First-principles data

Formula  System  Theory  Remark  Sn 3d binding energy minus that of tin substituting for indium in charge state +1 [eV]
zinc blende indium phosphide  defect pair of a P-on-In antisite and Sn at the In position, charge +1, atom: Sn with 4 P at 2.49 to 2.54 Å, part of the defect  HSE06 ΔSCF on r²SCAN geometries  such values missed their lab check, which had only other elements; one k-point can split like atoms by about 0.3 eV  -0.28